{"formula": "Zn2Ga2C3", "sg": "No. 160", "xc": "optB88-vdW", "formation energy [eV per atom]": 0.79}
{"formula": "CoCu2In", "sg": "No. 99", "xc": "PET-OMat-S (machine-learned potential)", "formation energy [eV per atom]": 0.16}
{"formula": "AgMnVO4", "sg": "Pnma", "xc": "PBE+U", "formation energy [eV per atom]": -1.89}
{"formula": "ZrSSe", "sg": "No. 156", "xc": "LDA", "formation energy [eV per atom]": -1.52}
{"formula": "elpasolite cesium lithium lanthanum chloride", "sg": "No. 225", "xc": "PBEsol", "formation energy [eV per atom]": -2.21}
{"formula": "KAgH2O2", "sg": "Pm", "xc": "PBE", "remark": "doubtful: it includes the strain energy of another functional's geometry", "formation energy [eV per atom]": -0.86}
{"formula": "rutile vanadium(IV) oxide", "expt.": "formation enthalpy -713 kJ/mol (tetragonal)", "xc": "PBEsol", "formation energy [eV per atom]": -2.46}
{"formula": "Pd2Ni2GeSi3", "sg": "Pm", "xc": "PBE", "formation energy [eV per atom]": -0.45}